{"formula": "a-InGaZnO4 with OH coverage of 6.9 nm⁻²", "case": "surface Ga atom (bonded to 3 O, and to C of the adsorbate; 1.1 Å below the adsorbate-free surface's top heavy atom) beside intact adsorbed C2H4, coverage 0.86 per nm²", "xc": "r²SCAN on r²SCAN+rVV10 geometries", "remark": "one small patch, and a learned potential made the glass; the surface is metastable, as it has a lower form; a bond of the surface opens", "Bader charge on Ga in the ground state [e]": 1.69, "final-state partial charge on Ga from Bader analysis, including the charge of the core hole [e]": 2.03}
{"formula": "AlN", "sg": "P6_3mc, no. 186", "case": "(10-10) cleavage through a layer of substitutional Ga on Al sites, wurtzite structure, 1.62 Ga per nm² or 1 per 4 primitive cells of the plane, neutral cell, cut between atomic planes 1.79 Å apart, with Al and N outermost on both sides, with Ga in the crystal before cleaving", "xc": "r²SCAN", "q_Bader(Ga) [e]": 1.62, "d_min(Ga-N) [Å]": 1.941, "dilation normal to the plane of the sheet [Å]": 0.01}
{"formula": "cubic GaAs", "case": "nitrogen–vacancy complex (N_As–Vac_Ga), charge -3", "xc": "r²SCAN", "Ga Bader charge (mean of 3 atoms, 2.6 Å from defect centre) [e]": 0.94, "As Bader charge (mean of 3 atoms, 3.0 Å from defect centre) [e]": -0.52, "As Bader charge (one atom, 4.0 Å from the defect center) [e]": -0.69, "Ga Bader charge (mean of 6 atoms, 4.2 Å from defect centre) [e]": 0.62, "As Bader charge (mean of 3 atoms, 4.8 Å from defect centre) [e]": -0.69}
{"formula": "clean RuAl(110) slab", "case": "Ga atom (in ClGa; bonded to Cl, and to 2 Ru of the surface) of reacted GaCl3 (split into ClGa (on Ru) and 2 × Cl (on Al and Ru)), coverage 1.00 per nm²", "xc": "r²SCAN on r²SCAN+rVV10 geometries", "remark": "other products may be lower", "Bader charge on Ga in the ground state [e]": 0.68, "final-state partial charge on Ga from Bader analysis, including the charge of the core hole [e]": 0.58, "Bader electrons gained by the adsorbate upon core-hole creation (overestimates the charge transfer)": 1.07}
{"formula": "wurtzite GaN", "case": "arsenic–gallium complex (As_N–Ga_i), charge +3", "xc": "r²SCAN", "Bader charge on a single Ga atom at 3.0 Å from the defect centre, the higher of 2 distinct values there [e]": 1.58, "N Bader charge (one atom, 3.1 Å from the defect center) [e]": -1.63, "Ga Bader charge (one atom, 3.3 Å from the defect center) [e]": 1.48, "Ga Bader charge (mean of 2 atoms, 3.6 Å from defect centre) [e]": 1.60, "N Bader charge (one atom, 4.5 Å from the defect center) [e]": -1.59}
{"formula": "beta-Ga2O3", "sg": "C2/m, no. 12", "case": "substitutional strontium on the gallium site, charge -1, on the Ga site with 6 O at 1.94 to 2.07 Å", "xc": "r²SCAN", "mean Bader charge on the 2 Ga atoms in the higher-valued of 2 groups at 3.3 Å from the defect centre [e]": 1.99, "Ga Bader charge (one atom, 3.4 Å from the defect center) [e]": 1.91}
{"formula": "extra Ga atom in organosilicate glass (SiCOH) with one methyl group to each Si", "case": "charge 0, mean over cells' lowest sites", "xc": "r²SCAN", "remark": "the glass is a bond-switching model", "QTAIM charge of Ga [e]": 0.13, "total magnetic moment [μB]": 1}
{"formula": "TiN(111), with a full layer of O in the places of the next N, and H on one O in three", "case": "Ga atom (bonded to 3 C, and to O of the surface) of intact adsorbed GaEt3, coverage 1.08 per nm²", "xc": "r²SCAN on r²SCAN+rVV10 geometries", "remark": "an idealized termination", "Bader charge on Ga in the ground state [e]": 1.32}